Computed values

When the reaction MoOCl4(g) + 2 SiH4(g) → Mo(s) + 2 SiCl2(g) + 4 H2(g) + 1/2 O2(g) is calculated with RPBE//rev-vdW-DF2 (remark: this method missed its lab check, putting depositions too far uphill), the electronic reaction energy ΔEr is 2.88 eV, the free energy change of the reaction at 200 °C, 1 bar of each gas is 0.44 eV, the free energy change of the reaction at 300 °C, 1 bar of each gas is -0.02 eV and the free energy change of the reaction at 400 °C, 1 bar of each gas is -0.49 eV.